DFT results

Task: estimate the optPBE-vdW result for a (10-10) thin film of zirconium copper arsenide (Zr6CuAs2) (film thickness ~13 Å, plane indexed on the ordered lattice, Hf replacing the outermost Zr atoms).
Answer: workfunction 3.94 eV

Q: What does r2SCAN meta-GGA give for rhombohedral hafnium zirconium tantalum nitride (Hf3Zr3TaN8) (space group R-3m, rhombohedral)?
A: The DOS within ~0.4 eV of E_F is 0.277 states/eV per atom.